Q: What does HSE06 hybrid DFT give for BaSr3Cu4O6 (space group P1)?
A: The energy relative to the composition-weighted average of Ba2Cu2O3 and Sr2Cu2O3 in their C2/m forms is 4.881 meV atom⁻¹.